Simulation summary

| formula | space group | case | functional | result |
|---|---|---|---|---|
| Ti3In | I4/mmm, no. 139 | - | vdW-DF3-opt1 | DOS within ~0.2 eV of E_F 0.961 states/eV per atom; Fermi-surface average of v_F 2.412 10⁵ m/s; energy relative to the Pm-3m phase -2.52 meV/atom |
| AgGaTe2 (silver gallium telluride) | R3m, no. 160 | lattice fixed to that of AgInTe2 | WC | DOS within ~0.2 eV of E_F 0.287 states/eV per atom; Fermi-surface average of v_F 3.151 10⁵ m/s |
| orthorhombic molybdenum nickel boride | - | - | HSE06 | DOS within ~0.2 eV of E_F 0.257 states/eV per atom |
| MgScCuZn | F-43m | - | HISS | DOS within ~0.2 eV of E_F 0.431 states/eV per atom; Fermi-surface average of v_F 6.867 10⁵ m/s; Hill shear modulus 46.68 GPa; Young's modulus E in the Hill approximation 115.9 GPa; stiffness matrix element C11 110.4 GPa; stiffness matrix element C12 56.86 GPa |
| AgTaCu2 | P-6m2, no. 187 | - | HSE06 | DOS within ~0.2 eV of E_F 0.436 states/eV per atom; Fermi-surface average of v_F 6.214 10⁵ m/s |
| calcium-intercalated graphite (CaC6) | - | - | LDA | DOS within ~0.2 eV of E_F 0.201 states/eV per atom |
| AlGa2 | Fd-3m, no. 227 | - | PBEsol+SOC | DOS within ~0.2 eV of E_F 0.393 states/eV per atom |
| Sc2S | P-3m1, no. 164 | - | HSE06 | DOS within ~0.2 eV of E_F 0.817 states/eV per atom; Fermi-surface average of v_F 2.821 10⁵ m/s |